{"formula": "reaction [Sb(OH)₂(H₂O)₂]⁺ ⇌ [Sb(OH)₃] + H₂O + H⁺ in aqueous solution", "xc": "ωB97M-V/SMD//B3LYP-D4 with no outer waters and a literature proton hydration energy", "remark": "this method missed its lab check; the method's mean absolute error on like measurements is 4.1 log units", "pKa at 25 °C": -4.8, "standard Gibbs energy of reaction at 25 °C [kJ/mol]": -27.6}
{"formula": "substitutional N on the O site in amorphous In-Ga-O (In:Ga = 1:1)", "case": "O site, originally CN = 4 with r(Ga–O) = 1.82, 2.01 Å and r(In–O) = 2.16, 2.20 Å", "xc": "HISS", "remark": "a learned potential made the glass; not checked against measurements, and a related check on crystals missed; one site in one model; includes a lasting rearrangement of the glass", "reaction energy of filling the O vacancy (negative if favourable) (from ½N2, charge 0 when empty and -1 when filled, Fermi level at the conduction band minimum) [eV]": 0.18, "reaction energy of filling the O vacancy (negative if favourable) (from ½N2, charge +2 when empty and -1 when filled, Fermi level at the conduction band minimum) [eV]": 0.12}